Calculated properties

[PBEsol on r²SCAN geometries] Sn_Ti in a-TiN, averaged over sites (remark: not checked against measurements; a learned potential made the glass; some hops differ from the host atom's; sites were chosen for an easy hop of the host's atom): Eb(solute–V_Ti), neighbouring pair, positive for attraction = 0.34 eV, ΔQ relative to Ti self-diffusion (ΔEm − Eb, vacancy mechanism, Eb > 0 for attraction) = -1.03 eV